Computed values

According to HSE06-D3(BJ)//r2SCAN+rVV10, the reaction O-La(iPrCp)2* + O3 → O-La(iPrCp)(iPrCpO3)* (oxidant's insertion; following O-H* + La(iPrCp)3 → O-La(iPrCp)2* + iPrCpH; the grafted La is bonded to two O and two OH of the surface) on α-cristobalite SiO2(101) with 4.9 Q3 silanols (single Si-OH) per nm² (slab model with a 1.63 nm² lateral cell) (remark: not checked against measurements; a barrierless path may exist; a higher saddle may lie on the way; an electron probably moves on adsorption; its electronic state is in doubt; one determinant describes ozone poorly; the reference surface relaxed to a lower form; the surface has already gained unpaired spins) has an activation energy from the adsorbed state of 1.01 eV.
At the r2SCAN+rVV10 level, the etch step (*Ge)2(*GeH)Ge(NH2) + HF(g) → (*Ge)2GeF(NH2) + *GeH2 (HF breaking the Ge-Ge dimer bond) on (2×1)-reconstructed Ge(100) surface with each dimer atom capped by a single H (simulation box with 1.28 nm² in-plane area) (remark: this method missed its lab check on barriers; a higher saddle may lie on the way) shows an activation energy from the adsorbed state of 1.58 eV, a transition state energy ETS referenced to the free reactants of 0.79 eV and a reverse activation energy of 1.40 eV.
At the HSE06-D3(BJ)//r2SCAN+rVV10 level, the etch step (*N)2(*NH)Si(NH2) + HF(g) + H2O(g) → (*N)(*NH)SiF(NH2) + *NH + H2O(g) (HF breaking the Si-N back bond (to *N), with H2O as the proton's relay) on amorphous Si3N4 with 4.3 NH2 and 4.3 NH per nm² (at the Si that starts bonded to N at 1.71, N at 1.71, N at 1.81 and N at 1.85 Å, whose 1.81 Å bond breaks, 1.16 nm² cell) (remark: r2SCAN+rVV10 missed its lab check on barriers; a lower path may exist; its edge-sharing tetrahedra may be unusually reactive; one patch of a glass that a learned potential made; one site of one small amorphous model; the surface is metastable, as it has a lower form) shows an activation energy from the adsorbed state of 1.54 eV, a transition state energy ETS referenced to the free reactants of -0.15 eV and a backward barrier from the surface-bound products of 1.55 eV.
At the HSE06-D3(BJ)//r2SCAN+rVV10 with a ωB97M-V cluster correction level, the etch step (*Si)(*SiH)2Si• + SF6(g) → (*Si)(*SiH)2SiF + SF5(g) (the dangling bond taking F from SF6) on Si(110), with one H on each top Si atom (1.25 nm² cell) (remark: r2SCAN+rVV10 missed its lab check on barriers; semilocal DFT tends to lower or remove radicals' barriers) shows an activation energy from the adsorbed state of 0.66 eV, a transition state energy ETS referenced to the free reactants of 0.50 eV, a backward barrier from the surface-bound products of 2.17 eV and a ΔE_overall (maximum of later-state minus earlier-state energy, incl. desorption) of 0.66 eV.
At the r2SCAN+rVV10 level, the reaction H(g) + SiH2Cl* → SiH2* + HCl(g) (abstraction by a radical) at a surface C atom at a step's edge on otherwise H-passivated 4H-SiC(0001) surface with bilayer-high steps (H on an adjacent C, 2.62 nm² surface cell) (remark: this method missed its lab check on barriers) shows an activation energy from the adsorbed state of 0.56 eV, a relative energy of the transition state (zero = separated reactants) of 0.36 eV, a backward barrier from the adsorbed products of 0.47 eV and a ΔE‡_overall, largest rise from any state to a subsequent one, desorption step included of 0.56 eV.
According to r2SCAN+rVV10, the reaction SnH2* → SnH* + H* (decomposition of an adsorbed fragment; the group's H moves to a surface Ge atom that is two bonds from its site) bridging the two atoms of one dimer (Ge and Ge) on otherwise adsorbate-free Si(001)(2×1) whose topmost atomic layer is Ge (simulation box cross-sectional area: 2.36 nm2) (remark: this method missed its lab check on barriers) has a barrier height ΔE‡ of 0.50 eV and a reverse activation energy of 0.99 eV.
At the r2SCAN+rVV10 level, the reaction C2H5* + H* → C2H6(g) (recombinative desorption) at two neighbouring top atoms (N-C2H5 and N-H) on GaN(000-1) with co-adsorbed H on surrounding sites (H on 3 of every 4 surface atoms, 1.05 nm² slab cell) (remark: this method missed its lab check on barriers; a spin crossing wasn't calculated; its electronic state is in doubt) shows an E_act of 3.81 eV and a backward barrier from the adsorbed products of 0.26 eV.